{"compound": "double perovskite NaGdMgWO6", "method": "r²SCAN+U", "magnetization M [μB per atom]": 0.00}
{"compound": "Pb27CoSn8Te36", "space_group": "Pm", "method": "r²SCAN+rVV10", "magnetization M [μB per atom]": 0.00}
{"compound": "cubic indium(III) oxide", "method": "r²SCAN+rVV10", "magnetization M [μB per atom]": 0.00}
{"compound": "monoclinic HfTiC", "space_group": "C2/m", "method": "r2SCAN", "magnetization M [μB per atom]": 0.00}
{"compound": "rhombohedral GaAlSb2", "space_group": "R3m", "method": "r²SCAN+rVV10", "magnetization M [μB per atom]": 0.00}
{"compound": "LiPb3", "space_group": "I4/mmm", "method": "r2SCAN", "magnetization M [μB per atom]": 0.00}
{"compound": "changchengite (BiIrS)", "method": "HSE06", "magnetization M [μB per atom]": 0.00}
{"compound": "tetragonal pentaniobium trisilicide", "space_group": "I4/mcm", "method": "r2SCAN", "magnetization M [μB per atom]": 0.00}
{"compound": "WC-type niobium nitride", "method": "r2SCAN", "magnetization M [μB per atom]": 0.00}
{"compound": "rhombohedral Zr3TiN4", "space_group": "R-3m", "method": "r²SCAN+rVV10", "magnetization M [μB per atom]": 0.00}
{"compound": "Rh7Sn", "space_group": "Fm-3m", "method": "r2SCAN", "magnetization M [μB per atom]": 0.00}
{"compound": "monoclinic Zr24W7N48Te", "space_group": "Cm", "method": "r2SCAN", "magnetization M [μB per atom]": 0.00}
{"compound": "monoclinic Gd24BiGa7O48", "space_group": "Cm", "method": "r2SCAN", "remark": "the magnetic order is undecided", "magnetization M [μB per atom]": 0.00}
{"compound": "rhombohedral Ti15RuS32", "space_group": "R-3m", "method": "r²SCANh", "remark": "the magnetic order is undecided", "magnetization M [μB per atom]": 0.03}
{"compound": "monoclinic ScV3O9", "space_group": "C2/c", "method": "r²SCAN+U", "magnetization M [μB per atom]": 0.00}
{"compound": "rhombohedral Pr2Ir3Al", "space_group": "R-3m", "method": "r2SCAN", "remark": "4f moments left out", "magnetization M [μB per atom]": 0.00}
{"compound": "BiNbO4", "space_group": "Pnna", "method": "r2SCAN", "magnetization M [μB per atom]": 0.00}
{"compound": "monoclinic YPd8Au2", "space_group": "C2/m", "method": "r2SCAN", "magnetization M [μB per atom]": 0.00}
{"compound": "trigonal Sr4Cr3O9", "space_group": "P3", "method": "r2SCAN", "remark": "the magnetic order is undecided", "magnetization M [μB per atom]": 0.04}
{"compound": "tetragonal LaNbN2", "space_group": "P4/nmm", "method": "r2SCAN", "magnetization M [μB per atom]": 0.00}
{"compound": "lanthanum borogermanate stillwellite", "space_group": "P31", "method": "HSE06", "magnetization M [μB per atom]": 0.00}
{"compound": "monoclinic Hf2S3", "space_group": "C2/m", "method": "LDA", "magnetization M [μB per atom]": 0.00}
{"compound": "Ba5Al5Sn", "space_group": "P-6m2", "method": "r2SCAN", "magnetization M [μB per atom]": 0.00}
{"compound": "barite-type barium chromate", "method": "r²SCAN+rVV10", "magnetization M [μB per atom]": 0.00}